Q: What does RPBE//rev-vdW-DF2 give for SiClCH3(ads) → CH3(ads) + SiCl(ads) on Ni(111) (remark: not checked against measurements)?
A: The reaction energy (each species adsorbed separately) is 0.28 eV.

Task: estimate the r²SCAN with semicore states result for a Zn atom (bonded to 4 O at 1.92 to 2.05 Å) (the higher in coupling of 2 such) in amorphous In-Zn oxide (In:Zn = 1:1) (defect-free, quenched sample 2) (remark: such values missed their lab check; a learned potential made the glass).
Answer: quadrupole coupling C_Q of ⁶⁷Zn 24.1 MHz

Task: estimate the r²SCAN + Boltzmann transport with a constant mean free path result for Rh5Y (P6/mmm) (r2SCAN structure) (remark: not checked against measurements).
Answer: transverse orbital magnetoresistance Δρ/ρ (averaged over three axes, with field times mean free path at 100 T nm) 3.7 %, transverse orbital magnetoresistance Δρ/ρ (averaged over three axes, with field times mean free path at 1000 T nm) 64 %, longitudinal orbital magnetoresistance Δρ/ρ (averaged over three axes, with field times mean free path at 100 T nm) 1.8 % and longitudinal orbital magnetoresistance Δρ/ρ (averaged over three axes, with field times mean free path at 1000 T nm) 23 %

Task: estimate the RPBE//r²SCAN+rVV10 result for the reaction N(g) → N(surface) on initially unpassivated NiAl(110) with nitrogen adsorbed to an areal density of 4.3 atoms/nm² (0.92 nm² cell) (remark: r2SCAN+rVV10 missed its lab check; a rebuilt layer, which a real surface needn't reach).
Answer: mean reaction energy (from zero up to this coverage) -4.79 eV

Task: estimate the r²SCAN-D4//ωB97X-D3(BJ) result for the gas-phase dissociative electron attachment e⁻ + ZrCl2(OEt) → ZrCl(OEt)⁻ + Cl (remark: not checked against measurements).
Answer: thermochemical threshold energy at 0 K 4.53 eV

Task: estimate the PBEsol result for monoclinic (P21/c) Hf0.5Zr0.5O2 with Gd on 3.12% of the cation sites, Ga on 3.12% of the cation sites and compensating vacancies on 1.56% of the O sites (stress-free, one quasi-random Hf15Zr15GdGaO63 cell).
Answer: mean static permittivity (at fixed strain) 19.5, lowest principal static permittivity (at fixed strain) 16.7, middle principal static permittivity (at fixed strain) 20.3 and highest principal static permittivity (at fixed strain) 21.6

Task: estimate the HSE06 result for Te_Se point defect in suspended monolayer GaSe (remark: the defect holds the carrier little better than the perfect sheet does; the carrier is lower when delocalised; such values missed their lab check).
Answer: transition level above valence band (0/-1) 3.33 eV, transition level below conduction band (0/-1) -0.48 eV and transition level relative to the vacuum level (0/-1) -2.98 eV

Q: What does transition-state theory on optB88-vdW//r²SCAN+rVV10 give for the reaction HfCp(NMe2)3 → C11H22HfN3* + H* (by C-H scission; HfCp(NMe2)3 = (cyclopentadienyl)tris(dimethylamido)hafnium) at a full inhibitor layer of acetylacetone (enol) (bound by Hacac → C5H7O2* + ½ H2; 2.5 per nm²), less one molecule per cell, on bare Ru(0001) (1.57 nm² cell, gas at 10 Pa) (remark: not checked against measurements; assumes that the H is carried off; with estimated vibrations)?
A: The log10 of the net rate per site in s⁻¹, ignoring competing reactions (150 °C) is 0.7, the log10 of the net rate per site in s⁻¹, ignoring competing reactions (250 °C) is -0.7 and the log10 of the net rate per site in s⁻¹, ignoring competing reactions (350 °C) is -1.7.

Task: estimate the ωB97X-D3(BJ) result for gaseous WSCl⁺ (triplet, cation of: chlorosulfidotungsten).
Answer: harmonic wavenumber (mode 1 of 3 in ascending order) 154 cm-1, harmonic wavenumber (mode 2 of 3 in ascending order) 470 cm-1 and harmonic wavenumber (mode 3 of 3 in ascending order) 636 cm-1

Task: estimate the PBE0-D3(BJ)//ωB97X-D3(BJ) result for the gas-phase dissociative ionization e⁻ + NO → N + O⁺ + 2 e⁻ (remark: not checked against measurements).
Answer: thermochemical threshold energy at 0 K 20.34 eV

Task: estimate the ωB97M-V/SMD//B3LYP-D4 with 12 explicit outer waters result for [WO2(H3SiO4)(OH)(H2O)2](aq) (octahedral, singlet, ligand bound by 1 O, protonated at O ×3; ligand, in any protonation state: silicate).
Answer: total intrinsic atomic orbital charge on the outer waters 0.27 e

Q: What does transition-state theory on r²SCAN+rVV10 give for the reaction SiH2(NEt2)2 → C8H21N2Si* + H* (by C-H scission; SiH2(NEt2)2 = bis(diethylamino)silane) at a full inhibitor layer of butanethiol (bound by BuSH → C4H9S* + ½ H2; 5.9 per nm²), less one molecule per cell, on bare Mo(110) (1.54 nm² cell, gas at 10 Pa) (remark: not checked against measurements; an unconfirmed saddle; with estimated vibrations)?
A: The Arrhenius activation energy of the reaction from the adsorbed state (250 °C) is 1.35 eV, the log10 of the prefactor of the reaction from the adsorbed state in s⁻¹ (250 °C) is 11.7, the log10 of the rate constant of the reaction from the adsorbed state in s⁻¹ (250 °C) is -1.3, the log10 of the reverse rate constant in s⁻¹ (250 °C) is 3.4 and the log10 of the reaction probability per collision (250 °C) is -16.8.

Q: What does r²SCAN ΔSCF on r²SCAN+rVV10 geometries give for an N atom (in C4H11NSi; bonded to 2 C and Si, and to Al of the surface) of reacted SiH3(NEt2) (split into C4H11NSi (on Al and Ru) and 2 × H (on Ru)) on bare (110) face of RuAl (coverage 1.00 per nm²) (remark: not checked against measurements; other products may be lower)?
A: The core-level N 1s binding-energy shift (relative to N bonded to 2 C and Si in gaseous SiH3(NEt2), after adding the adsorbate-free surface's work function) is -0.85 eV, the initial-state part of the N 1s shift (relative to N bonded to 2 C and Si in gaseous SiH3(NEt2), after adding the adsorbate-free surface's work function) is 1.71 eV and the final-state (screening) part of the N 1s shift (relative to N bonded to 2 C and Si in gaseous SiH3(NEt2), after adding the adsorbate-free surface's work function) is -2.56 eV.

Q: What does CCSD(T)//ωB97X-D3(BJ) give for the gas-phase dissociative ionization e⁻ + tBuCOOH → CH3C(CH2)(CH3)C(O)OH⁺ (rearranged) + H + 2 e⁻ (parent molecule: pivalic acid)?
A: The thermochemical threshold energy at 0 K is 11.21 eV.

Q: What does PBEsol on rescaled r²SCAN geometries (VASP) give for Hf on Ge's site at the intrinsic stacking fault on (111) in germanium (Ge) (Fd-3m) (charge 0) (remark: not checked against measurements)?
A: The segregation energy (on the site nearest the fault plane, negative if bound) is -0.240 eV.

Task: estimate the PBEsol result for polar orthorhombic (Pca21) Hf0.5Zr0.5O2 with Sc on 6.25% of the cation sites and compensating vacancies on 1.56% of the O sites ((001) film at -2% biaxial strain, one quasi-random Hf15Zr15Sc2O63 cell) (remark: not checked against measurements).
Answer: lattice constant a 5.128 Å, lattice constant b 4.933 Å and lattice constant c 5.136 Å

Q: What does LDA give for zinc blende Al0.75Sc0.25N doped with 12.5% Y on the cation sites (stress-free, one quasi-random Al30Sc12Y6N48 cell) (remark: not checked against measurements)?
A: The energy relative to the wurtzite phase is 120.9 meV per formula unit.

Task: estimate the r2SCAN result for an O atom (neighbours Ga at 1.88 Å (which has 4 O), Zn at 1.94 Å (4 O), In at 2.22 Å (5 O), In at 2.52 Å (6 O); 2.63 Å from the defect) at an O vacancy holding one H (charge +1; as H on metal; the missing O was bonded to 2 In, 1 Ga and 1 Zn; nearest metals Ga at 2.0 Å, Zn at 2.2 Å, In at 2.4 Å, In at 2.6 Å and In at 2.8 Å) in amorphous InGaZnO_x (In/Ga/Zn molar ratio 4/1/1) (remark: such values missed their lab check; a learned potential made the glass; the sign means little, as η is near 1).
Answer: quadrupole coupling C_Q of ¹⁷O 3.34 MHz and field-gradient asymmetry η 0.89

Q: What does RPBE on rescaled r²SCAN geometries give for a free-standing 0.75 nm diameter [111] nanowire of niobium (Nb) (Im-3m) (7 atoms per repeat) (remark: not checked against measurements)?
A: The excess energy over the bulk crystal (0 K) is 1.288 eV/atom and the excess energy per nominal surface area (0 K) is 2.10 J/m².

Task: estimate the PBEsol + dilute-defect thermodynamics result for a missing Ni atom in nickel monosilicide (NiSi) (Pnma) (remark: not checked against measurements).
Answer: effective formation energy at low temperature (stoichiometric crystal) 1.35 eV

Task: estimate the PBE0-D3(BJ) result for the gas-phase reaction ZnMe(NHtBu) → ZnMe(NH2) + Me2C=CH2.
Answer: magnitude of the transition state's imaginary frequency 1063 cm-1, C-H distance in the transition state (breaking bond) 1.707 Å, N-C distance in the transition state (breaking bond) 1.580 Å and N-H distance in the transition state (forming bond) 1.137 Å

Q: What does optB88-vdW//rev-vdW-DF2 give for the reaction of gaseous Ni(CO)4 with 2/3 Si3H8(g) to give solid NiSi2, 4 CO(g) and 8/3 H2(g) (remark: this method missed its lab check, putting depositions too far uphill)?
A: The electronic reaction energy is 1.51 eV, the reaction free energy with each gas at 1 bar (200 °C) is -1.61 eV, the reaction free energy with each gas at 1 bar (300 °C) is -2.20 eV and the reaction free energy with each gas at 1 bar (400 °C) is -2.79 eV.

Q: What does r²SCAN ΔSCF on r²SCAN+rVV10 geometries give for an N atom (in C6H16HfN2; bonded to 2 C and Hf; one of 2 alike) of the adsorbed product of the step O-H* + O-Hf(NEtMe)3* → (O)2Hf(NEtMe)2* + HNEtMe (earlier: Hf(NEtMe)4 binds at O-H and loses NEtMe as HNEtMe) on amorphous SiO2 with 4.1 OH per nm² (coverage 0.69 per nm²) (remark: not checked against measurements; one small patch, and a learned potential made the glass; the surface is metastable, as it has a lower form; the product may have lower forms)?
A: The core-level N 1s binding-energy shift (relative to N bonded to 2 C and Hf in gaseous Hf(NEtMe)4) is 0.48 eV, the initial-state part of the N 1s shift (relative to N bonded to 2 C and Hf in gaseous Hf(NEtMe)4) is 0.91 eV and the final-state (screening) part of the N 1s shift (relative to N bonded to 2 C and Hf in gaseous Hf(NEtMe)4) is -0.43 eV.

Q: What does scalar-relativistic r²SCAN give for an isolated Cu⁰–Br⁰ atom pair (lowest electronic state found)?
A: The highest occupied orbital energy (2 Å apart) is -6.01 eV.